Relaxed structures from a DFT study of the ligand transfer F* + Si(CH3)3(NMe2) → NMe2* + SiF(CH3)3, which hands NMe2 to the added Zr atom (originally bonded to 6 F) on β-ZrF4(100) with one added ZrF4 unit

They can include metastable forms and reference structures, such as a clean host or a free molecule. Learned potentials proposed many of the starting structures, and made any amorphous part.

A slab (C5F132H15NSiZr33), relaxed in r2SCAN+rVV10 with the first 54 atoms held:
187
Lattice="12.5928 0 0 3.1541 12.1914 0 0 0 32.5" pbc="T T F"
F 8.293 0.229 6.013
F 3.203 1.425 6
F 3.574 6.325 6.014
F 11.076 7.521 6
F 10.513 4.226 6.604
F 6.764 6.041 6.618
F 5.794 10.322 6.604
F 14.638 12.137 6.618
F 1.495 4.386 6.896
F 9.369 10.482 6.896
F 5.878 0.895 7.079
F 13.751 6.991 7.079
F 4.005 3.724 7.285
F 11.879 9.819 7.285
Zr 4.113 1.719 7.613
Zr 2.83 5.574 7.57
Zr 11.987 7.815 7.613
Zr 10.704 11.67 7.57
F 10.845 2.102 8.087
F 6.126 8.197 8.088
F 8.74 5.354 8.188
F 4.021 11.45 8.188
F 11.486 5.972 8.32
F 6.767 12.068 8.32
F 4.787 5.819 8.4
F 12.66 11.915 8.4
Zr 11.532 0.152 8.48
Zr 10.416 4.125 8.471
Zr 6.812 6.248 8.48
Zr 5.697 10.221 8.471
F 7.436 0.999 9.049
F 2.662 2.151 9
F 2.717 7.094 9.049
F 10.536 8.247 9.001
F 0.376 1.393 9.327
F 5.309 2.244 9.284
F 8.855 3.015 9.265
F 12.305 3.808 9.312
F 6.688 4.335 9.289
F 8.249 7.488 9.327
F 13.182 8.34 9.285
F 4.135 9.111 9.265
F 7.586 9.904 9.312
F 14.561 10.431 9.289
F 2.225 4.56 9.396
F 10.1 10.656 9.396
F 10.72 0.757 10.428
Zr 7.088 2.545 10.386
Zr 1.327 2.974 10.4
F 10.132 5.055 10.414
F 6.001 6.853 10.428
Zr 2.369 8.641 10.386
Zr 9.201 9.069 10.4
F 5.413 11.15 10.414
F 14.043 7.048 11.419
F 11.02 9.445 11.418
F 6.175 0.98 11.45
F 1.848 1.199 11.453
F 8.635 1.62 11.482
F 3.114 3.375 11.466
F 8.041 4.029 11.464
F 9.706 7.301 11.465
F 3.92 7.737 11.509
F 7.552 8.555 11.548
F 3.324 10.142 11.465
F 8.67 10.732 11.545
F 12.291 2.45 11.57
F 5.624 3.493 11.552
F 13.415 4.629 11.562
F 13.524 9.563 11.595
F 12.225 0.092 12.345
Zr 9.383 5.386 12.342
F 7.492 6.169 12.314
Zr 4.67 11.484 12.341
Zr 10.603 1.46 12.363
F 10.304 3.479 12.372
Zr 5.9 7.558 12.367
F 5.587 9.591 12.402
F 5.086 5.7 12.804
F 11.389 5.691 12.767
F 6.673 11.808 12.773
F 12.999 11.775 12.782
F 10.589 11.346 12.999
F 4.605 1.796 13.214
Zr 4.298 3.811 13.156
F 2.683 5.195 13.213
Zr 13.389 6.003 13.169
F 12.434 7.897 13.211
Zr 12.137 9.928 13.156
Zr 8.688 12.091 13.17
F 2.216 7.468 13.795
F 10.384 9.01 13.805
F 2.568 2.82 13.893
F 1.489 0.607 13.979
F 6.895 1.255 14.009
F 9.279 1.776 13.963
F 6.254 3.649 14.043
F 13.019 4.046 14.03
F 8.652 4.311 14.002
F 9.366 6.706 13.99
F 4.654 7.927 14.035
F 7.158 7.901 14.027
F 8.344 10.217 14.046
F 3.893 10.388 14.044
F 11.794 1.827 14.089
F 13.988 9.774 14.158
Zr 0.982 2.329 15.085
Zr 7.825 2.732 15.128
F 4.153 4.391 15.123
F 12.899 6.275 15.121
Zr 8.898 8.427 15.106
Zr 3.061 8.78 15.078
F 11.807 10.756 15.113
F 4.935 0.211 15.171
F 10.795 7.72 15.855
F 3.496 6.882 16.028
F 2.716 1.47 16.12
F 9.635 3.105 16.076
F 8.158 0.93 16.237
F 1.902 3.821 16.222
F 14.028 8.232 16.237
F 7.275 9.194 16.154
F 0.317 0.713 16.257
F 6.07 2.322 16.293
F 9.716 9.982 16.302
F 12.162 3.074 16.444
F 7.519 4.367 16.401
F 4.655 9.102 16.439
F 15.182 10.383 16.365
F 8.364 6.96 16.471
Zr 3.35 5.094 17.036
F 13.247 11.803 17.036
Zr 4.527 1.175 17.057
F 5.423 5.451 17.068
Zr 11.19 11.205 17.128
Zr 12.401 7.267 17.163
F 6.752 11.484 17.202
F 11.526 5.415 17.265
F 12.198 9.453 17.269
F 14.09 5.938 17.381
F 6.241 0.011 17.537
F 4.029 3.165 17.504
Zr 15.132 11.831 17.78
Zr 10.689 3.538 17.89
Zr 7.291 5.785 17.924
Zr 6.062 9.67 17.86
F 6.205 7.577 17.953
F 4.431 11.153 18.098
F 9.236 5.046 18.155
F 10.602 7.635 18.323
F 11.573 1.52 18.355
F 9.18 2.565 18.569
F 7.94 9.534 18.585
F 4.258 1.06 18.928
F 3.554 5.408 18.885
F 13.06 7.635 18.908
F 10.479 10.224 18.859
F 8.686 0.066 18.983
F 6.734 4.63 19.305
F 8.174 7.002 19.413
F 14.607 11.068 19.434
F 11.622 3.891 19.511
F 5.504 9.437 19.652
Zr 9.489 8.581 19.83
H 11.064 6.116 20.07
H 6.691 1.845 20.402
H 6.1 0.174 20.516
Si 8.557 0.272 20.673
H 12.575 10.136 20.671
H 10.837 1.238 20.841
C 6.836 0.882 20.897
H 9.607 2.507 20.947
C 11.101 6.395 21.119
F 8.788 9.842 21.091
C 9.843 1.48 21.218
H 12.157 6.452 21.406
N 10.425 7.665 21.355
C 12.064 10.789 21.382
H 10.628 5.591 21.696
H 11.145 10.302 21.707
H 6.632 1.023 21.961
H 9.892 1.418 22.31
H 12.716 10.883 22.253
C 10.42 7.99 22.77
H 9.851 8.899 22.956
H 11.445 8.13 23.135
H 9.972 7.174 23.351
